Within r2SCAN+U, ordered Ba0.5Sr0.5CoO3 (P-6m2) is found to have a net magnetic moment μ of 0.2 μB per atom.
ordered SrHf0.5Zr0.5O3 (Fm-3m) was studied in r²SCAN, where its V_zz at the Sr nucleus equals 0.00 ×10²¹ V/m², its V_zz at the Hf nucleus equals 0.00 ×10²¹ V/m², its V_zz at the Zr nucleus equals 0.00 ×10²¹ V/m², its V_zz at the O nucleus equals -1.93 ×10²¹ V/m², its O quadrupolar asymmetry parameter η_Q equals 0.00 and its magnitude of the O quadrupole coupling constant equals 1.19 MHz.
C2H10ClN2O2P (P21) was studied in r2SCAN+rVV10, where its calculated band-gap energy equals 6.0 eV.
Within r²SCAN, Ta2Co3Au2 (R-3m) is found to have a total spin moment (SOC included) of 1.84 μB per formula unit.
VPdAu2 (P21/m) was studied in r²SCAN, where its V 3d partial density of states at the Fermi level per eV per V atom equals 1.13, its Pd 4d partial density of states at the Fermi level per eV per Pd atom equals 0.26 and its Au 5d partial density of states at the Fermi level per eV per Au atom equals 0.091.
Within r²SCAN, PdSi3As2 (P1) is found to have a number of 4p electrons per arsenic atom in filled states of 3.5 and a mean energy of the filled arsenic 4p states measured from the Fermi level of -3.85 eV.
Nd4Cu(TeO3)5Cl3 (C2) was studied in r²SCAN, where its b-axis electron effective mass equals 1.2 m0, its electron effective mass at 5° from the c axis equals 8.3 m0 and its effective electron mass at 5° to the a* axis equals 25 m0.
TaRh2Ir (P4/mmm) was studied in r²SCAN, where its V_zz at the Ta nucleus equals 3.31 ×10²¹ V/m², its Ta quadrupolar asymmetry parameter η_Q equals 0.00, its magnitude of the Ta quadrupole coupling constant equals 254 MHz, its max. NQR freq. (Ta) equals 54.4 MHz, its V_zz at the Rh nucleus equals -2.37 ×10²¹ V/m² and its Rh quadrupolar asymmetry parameter η_Q equals 0.74.
Within r²SCAN, Y2Co3Ga5 (Ibam) is found to have an Y 4d partial density of states at the Fermi level per eV per Y atom of 0.34, a Co 3d partial density of states at the Fermi level per eV per Co atom of 0.61, a Ga 4s partial density of states at the Fermi level per eV per Ga atom of 0.013 and a Ga 4p partial density of states at the Fermi level per eV per Ga atom of 0.19.
Within r²SCAN, Zn3Al12Ge (P4/mmm) (remark: metallic, and in good metals electrons carry most of the heat) is found to have a bulk modulus divided by modulus of rigidity of 3.12, a longitudinal sound velocity of 5.66 km/s, a transverse acoustic velocity of 2.68 km/s, a mean acoustic wave velocity of 3.02 km/s, a Debye temperature T_D of 358 K and a minimum lattice thermal conductivity κ_min of 0.97 W/m·K.
Within r2SCAN+U, RbLiUBr5 (C2/c) is found to have a cell volume per atom of 38 Å³ per atom.
Within r²SCAN, Y2MgIr4Sn3 (P-4m2) is found to have a wavelength of the reflectance dip of 620 nm and a dip reflectance of 46 %.
Within r²SCAN, CaIr2Zn4 (I4/mmm) is found to have a Bader volume averaged over Ca sites of 12.5 Å^3, a Bader volume averaged over Ir sites of 21.2 Å^3 and a Bader volume averaged over Zn sites of 13.6 Å^3.
Within r2SCAN+rVV10, C5H18Cl3N5O3RuS (P21) is found to have a number of 2p electrons per nitrogen atom in filled states of 4.0, a barycentre of the filled part of the N 2p band referenced to the valence band edge E_v of -6.16 eV, a number of 1s electrons per hydrogen atom in filled states of 0.5, a barycentre of the filled part of the H 1s band referenced to the valence band edge E_v of -7.19 eV, a number of 3p electrons per sulfur atom in filled states of 2.4 and a barycentre of the filled part of the S 3p band referenced to the valence band edge E_v of -6.84 eV.
Ba2CuP2 (C2/m) was studied in r2SCAN+rVV10, where its average Bader charge of Ba equals 1.26 e, its average Bader charge of Cu equals 0.00 e and its average Bader charge of P equals -1.26 e.
RhPd2PtGe2 (Pmc21) was studied in r²SCAN, where its mean imaginary dielectric constant ε₂ due to interband transitions at wavelengths of 800 to 2500 nm equals 37.